We ran RPA@r²SCAN on SrHgIn2Ge (I4mm) and found that its formation energy is -0.29 eV/atom. We ran hybrid DFT (HSE06) on NaGaGeSe$_3$S (#1) and found that its formation energy is -0.72 eV/atom. We ran DFT (PBEsol) on marcasite-type OsP$_2$ and found that its formation energy is -0.60 eV/atom. In experiments on OsP2 (Pnnm), the formation enthalpy is -33 kcal/mol, or -0.477 eV/atom (298 K). We ran r²SCAN+SOC on BaMgPd2Zn (I-4m2) and found that its formation energy is -0.55 eV/atom.